DFT results

[finite-field PBEsol] α-cristobalite SiO2(101) with 4.9 single silanols per nm², those unreacted O-H bonds that were held in place (1 per cell) around the step O-SiMe3* + WF6 → O-WF5* + SiMe3F (earlier: SiMe3(NMe2) binds at O-H and loses NMe2 as HNMe2), 1.6 nm² cell (remark: not checked against measurements; each bond is taken as a local mode): summed infrared intensity of their stretches (before the step, field normal to the surface) = 2 km/mol